Calculated properties

bare TiN(100), O atom (bonded to C, and to Ti of the surface) of intact adsorbed HCHO, coverage 0.86 per nm² | PBEsol ΔSCF on r2SCAN+rVV10 geometries (remark: not checked against measurements) | core-level O 1s binding-energy shift (relative to O bonded to C in gaseous HCHO, after adding the adsorbate-free surface's work function) -6.06 eV
prereaction complex for the ligand exchange Sc(CH3)Br2(g) + Al(CH3)3(g) → Sc(CH3)2Br(g) + Al(CH3)2Br(g), singlet | PW6B95-D3(BJ)//ωB97X-D3(BJ) (remark: not checked against measurements) | enthalpy at 298 K relative to the separated reactants -168.3 kJ/mol
diamond cubic elemental silicon, complex of B at a substitutional site and Pt at a substitutional site (B(Si)–Pt(Si)), net spin 0 μB at charge +1 and 1 μB at charge 0 | HSE06 | transition level above valence band (+1/0) 0.27 eV | transition level below conduction band (+1/0) 0.87 eV
beta-gallium sesquioxide, substitutional Mo impurity at the Ga site (Mo(Ga)), on the Ga site with 6 O neighbours at a mean 2.00 Å, net spin 1 μB at charge +2 and 2 μB at charge +1 | r2SCAN | mass-weighted displacement ΔQ between the charge states (+2/+1) 1.69 amu^½ Å | largest displacement of an atom between the charge states (+2/+1) 0.11 Å
β-Si3N4(0001) functionalized with NH2 at 6.0/nm² and NH at 6.0/nm², band of the C-H stretch of CH2 bonded to two C (the higher in wavenumber of 2 such; one mode per cell) at the reacting site after the step Ru(chd)(CO)3 → Ru(chd)(CO)2* + CO (chd = 1,3-cyclohexadiene), 1.5 nm² cell | r2SCAN+rVV10 (remark: not checked against measurements; the product may have lower forms) | infrared intensity (per cell, field normal to the surface) 9.3 km/mol
bare monoclinic ZrO2(-111), surface Zr atom (bonded to 6 O, and to O of the adsorbate; 1.4 Å below the adsorbate-free surface's top heavy atom) beside reacted SiMe3(OMe) (split into C3H9Si (on O) and CH3O (on Zr)), coverage 0.75 per nm² | PBEsol ΔSCF on r2SCAN+rVV10 geometries (remark: its lab check passed, but had no case like this; its calibration, in a metal, may not carry over; other products may be lower; less sure for a transition metal in a compound) | core-level Zr 3d5/2 binding energy (from the vacuum level of the adsorbate-free surface, calibrated to one measured line) 186.44 eV
the aqueous cleavage of the Si-O bond of Si(OSiH3)(OH)2-OSiH3 (a cluster model of SiO2) by acid hydrolysis with H3O⁺, 6 further explicit waters, etchant at 1 mol/L, associative path | ωB97M-V/SMD//B3LYP-D4 (remark: this method missed its lab check; probably too high, as the hydronium must stay beside the bond) | electronic energy of the product complex relative to the separated reactants -33.4 kJ/mol
hafnium diboride in P6/mmm, #191, substitutional Sn impurity at the B site (Sn(B)), rich limits set by the pure elements or spontaneous vacancies, ignoring other compounds | r2SCAN (remark: not checked against measurements; may not be converged with the cell's size) | solution energy (Hf-rich, Sn from bulk Sn) 6.52 eV | solution energy (B-rich, Sn from bulk Sn) 8.12 eV
tetragonal barium metatitanate, substitutional Cu impurity at the Ti site (Cu(Ti)) | r2SCAN (remark: the perfect host is probably unstable at 0 K; the spin is unsure) | unpaired electrons (charge 0) 1 | local moment on the Cu atom (charge 0, in its PAW sphere) 0.41 μB
monoclinic HfO2 in P21/c, vacancy of Hf next to interstitial H, net spin 0 μB at charge +1 and 1 μB at charge 0, in a metastable form at charge 0 | DD-r2SCAN (remark: a lower electronic state was found; the carrier changes its orbital on the way; one vibration describes it poorly; from an extrapolated curve; such barriers missed their lab check, and real ones can be far lower) | classical capture barrier from the configuration-coordinate curves (electron capture at charge +1) 0.00 eV
bare Al(111) slab, surface Al atom (bonded to 9 Al, and to Co of the adsorbate; 0.1 Å above the adsorbate-free surface's top heavy atom) beside the adsorbed product of the step CoCp2 → Co(C5H5)* + C5H5*, coverage 0.91 per nm² | r2SCAN on r2SCAN+rVV10 geometries (remark: the product may have lower forms) | Bader charge of Al (ground state) 0.58 e | Bader charge of Al (with the core hole, counting its charge) -0.88 e
amorphous indium gallium zinc oxide with an atomic ratio of In:Ga:Zn = 3:1:1, In atom (bonded to 6 O; to 5 O without the defect; 3.73 Å from the defect) at an O vacancy (charge 0; the missing O was bonded to 2 In and 2 Zn; nearest metals Zn at 1.5 Å, In at 1.9 Å, In at 2.3 Å, Zn at 2.3 Å and Zn at 3.5 Å) | r2SCAN (remark: such values missed their lab check, which had only other elements; a learned potential made the glass; it may ionize in a larger cell) | quadrupole coupling C_Q of ¹¹⁵In 296 MHz | field-gradient asymmetry η 0.60
a 4-atom Mn cluster on bare θ-TaN(0001), ending in Ta, lowest form found, unreacted with the surface | RPBE (remark: the same calculation in r2SCAN+rVV10 missed its lab check) | binding energy per atom against isolated adatoms (positive if bound) 0.14 eV | energy to detach one atom as an isolated adatom 0.07 eV | binding energy per atom against free atoms (positive if bound) 3.15 eV | energy to split into adsorbed clusters of 2 and 2 atoms 0.84 eV
gaseous SiMe3(CH2tBu), name: trimethyl(neopentyl)silane | binary-encounter-Bethe (BEB) theory on Hartree-Fock orbitals with an ωB97M-V threshold (remark: this method missed its lab check) | peak total electron-impact ionization cross section 25.1 Å²
Si-terminated Mo3Si(110) with one Mo atom 4.1 Å below the surface replaced by Pd | rev-vdW-DF2 | height of Pd above the clean surface's top atoms -4.11 Å | displacement of Pd from the lattice site 0.08 Å | distance from Pd to the nearest Mo 2.54 Å | distance from Pd to the nearest Si 2.70 Å | Bader charge of Pd -0.62 e | largest displacement of a host atom 0.12 Å
a bilayer of GaSe-type GaInS2 (S-Ga-In-S from the bottom) on HfSe2 midway between AbC AbbA and AbC BccB stacking, sites lettered from the bottom, anions in capitals, strained to a common lattice | rev-vdW-DF2 (remark: not checked against measurements) | electrostatic potential step (vacuum above minus below) -318.5 mV
SiH3SiH2 adsorbed on Ni-terminated δ-Ni2Si(100) (axes b < a < c) precovered with 22.9 Ni per nm², 1.05 nm² cell | optB88-vdW//rev-vdW-DF2 (remark: the same calculation in rev-vdW-DF2 missed its lab check on clean surfaces; a pose with a barely broken bond is lower; an adsorbed state may be short-lived) | formation energy (against SiH4(g) and H2(g)) -2.65 eV
the aqueous cleavage of the Si-Si bond of SiH(OSiH3)2-SiH3 (a cluster model of silicon's native oxide) by OH⁻ with N(CH3)4⁺, 3 further explicit waters, etchant at 1 mol/L, its parts already together, associative path | PBE0-D3(BJ)/SMD//B3LYP-D4 (remark: this method missed its lab check) | Gibbs energy of the product complex relative to the separated reactants (25 °C) -113.4 kJ/mol
interstitial O near the interface of SiO2 on the polar faces of Al0.25Ga0.75N, 0.4 Å into the amorphous SiO2 from interface 2, the N face, (000-1), of Al0.25Ga0.75N against SiO2, bonded to 1 N + 1 Si at charge +1, bonded to 1 Al + 1 Ga + 1 Si at charge -2 | HISS (remark: one site in one model; includes a wider rearrangement of the stack; the same calculation in HSE06 missed its lab check) | effective correlation energy U (charge 0) 3.11 eV
AlN(10-10), with one NH2 on each top Al and one H on each top N, after replacing 4.3 NH2 per nm² by Br, reaction NH2(surface) + 1/2 Br2(g) → Br(surface) + 1/2 N2(g) + H2(g), 0.93 nm² cell | RPBE//r2SCAN+rVV10 (remark: not checked against measurements) | mean reaction energy (from zero up to this coverage) -0.45 eV
zinc-blende indium monophosphide, complex of a substitutional Si impurity at the In site and a P vacancy (Si(In)–V(P)), charge +1, spin 1/2, about Cs symmetry, nucleus: P with 1 Si at 2.28 Å and 3 In at 2.61 to 2.62 Å, 2.28 Å from the atom with the most spin, mean of 3 alike | r2SCAN on HSE06 geometries | net spin on the atom (in its Voronoi cell) 0.056 electrons
a-InGaZnO4 with OH coverage of 6.9 nm⁻², surface O atom (bonded to Ga, and to Ga of the adsorbate; accepting an H bond from O; 0.6 Å below the adsorbate-free surface's top heavy atom) beside the adsorbed product of the step O-Ga(NMe2)2* + H2O → O-Ga(NMe2)(OH)* + HNMe2 (earlier: Ga(NMe2)3 monomer binds at O-H and loses NMe2 as HNMe2), coverage 0.86 per nm² | r2SCAN ΔSCF on r2SCAN+rVV10 geometries (remark: its lab check passed, but had no case like this; one small patch, and a learned potential made the glass; the surface is metastable, as it has a lower form; the product may have lower forms) | core-level O 1s binding energy (from the vacuum level of the adsorbate-free surface, calibrated to one measured line) 534.96 eV | core-level O 1s binding-energy shift (relative to the substrate's own line) 0.41 eV | initial-state part of the O 1s shift (relative to the substrate's own line) -0.12 eV | final-state (screening) part of the O 1s shift (relative to the substrate's own line) 0.53 eV
thermal atomic layer deposition of iridium on the Ir(100) surface from IrCp(C2H4)2 followed by N2H4, doses: 10 Pa for 2 s then 100 Pa for 10 s, with 5 s purges | a mean-field microkinetic model on optB88-vdW//rev-vdW-DF2 (worse than guessing on published processes) (remark: this model missed its lab check; the model has no sink for the precursor's carbon, so any that stays limits growth; near this end, the cycles swing, perhaps falsely, and their mean is taken) | lowest temperature of the ALD window (scanned from 50 to 400 °C) 325 °C
zinc-blende GaP in F-43m, Br on P's site, in the growth that favours it most, with chemical potentials relative to the elements of -1.31 eV for Br and -1.05 eV for P | r2SCAN with HSE06 band edges (remark: not checked against measurements) | formation energy with Fermi level in mid gap 2.09 eV
silicon carbodiimide nitride in Aea2, #41, substitutional Na impurity at the Si site (Na(Si)) | r2SCAN | distance from the Na atom to its nearest neighbour, N (charge +3) 2.44 Å | displacement of the Na atom from the lattice site (charge +3) 3.06 Å | distance from the Na atom to its nearest neighbour, N (charge 0) 2.42 Å | displacement of the Na atom from the lattice site (charge 0) 1.93 Å | distance from the Na atom to its nearest neighbour, N (charge -1) 2.34 Å | displacement of the Na atom from the lattice site (charge -1) 1.53 Å
tungsten mononitride in Pm-3m, #221, interstitial Nb diffusion | r2SCAN (remark: not checked against measurements; a lower path may be missing) | migration barrier (along [001]) 6.77 eV | upper bound on the migration barrier (in all three dimensions) 7.56 eV | solution energy at the highest saddle (against bulk Nb) 6.14 eV
La on Ni's site in amorphous Ni60Nb40, mean over sites | r2SCAN (remark: a learned potential made the glass) | Bader charge of La 0.78 e | Bader volume of La 19.0 Å³ | magnetic moment of La 0 μB | distance from La to its nearest atom 2.51 Å
diamond-cubic Ge in Fd-3m, vacancy of Ge next to interstitial Li, net spin 2 μB at charge -1 and 1 μB at charge -2 | HISS (remark: the spin is unsure) | mass-weighted displacement ΔQ between the charge states (-1/-2) 3.39 amu^½ Å | largest displacement of an atom between the charge states (-1/-2) 0.31 Å
hydroxyl-terminated α-Al2O3(0001) at a bridging OH coverage of 15.3 nm⁻², adsorbed product of the step O-H* + O-AlMe(OiPr)* → (O)2Al(OiPr)* + CH4 (earlier: AlMe2(OiPr) monomer binds at O-H and loses Me as CH4), coverage 0.73 per nm² | r2SCAN on r2SCAN+rVV10 geometries (remark: the product may have lower forms) | shift of the vacuum level by the adsorbate (relative to the adsorbate-free surface) 0.58 eV
2H-MoS2 (space group P63/mmc) with W replacing 4.17% of the Mo atoms (7.7×10²⁰ cm⁻³), bulk layered crystal, periodic array of neutral dopants, at the undoped r2SCAN+rVV10 lattice, no spin-orbit coupling | LAK on r2SCAN+rVV10 geometries (remark: the same calculation in HSE06 missed its lab check) | calculated change in the band gap on doping (between the host-like band edges) 0.001 eV
InSb (F-43m) with Ca on 3.12% of the In sites (4.5×10²⁰ cm⁻³), periodic array of neutral dopants, at the undoped r2SCAN+rVV10 lattice, no spin-orbit coupling | r2SCAN (remark: the same calculation in HSE06 missed its lab check) | rise of the absorption edge (undoped host with as many holes in rigid bands) 0.404 eV | optical effective mass (undoped host with as many holes in rigid bands) 0.375 m_e | unscreened plasma energy (undoped host with as many holes in rigid bands) 1.29 eV
wurtzite gallium mononitride, complex of a substitutional Be impurity at the Ga site and a substitutional Si impurity at the Ga site (Be(Ga)–Si(Ga)), charge 0, Cs symmetry, atom: the defect's Si, with 4 N as neighbours | r2SCAN | single-atom (Einstein) wavenumber (stiffest axis, with all other atoms held) 558 cm-1 | single-atom (Einstein) wavenumber (middle axis, with all other atoms held) 534 cm-1 | single-atom (Einstein) wavenumber (softest axis, with all other atoms held) 509 cm-1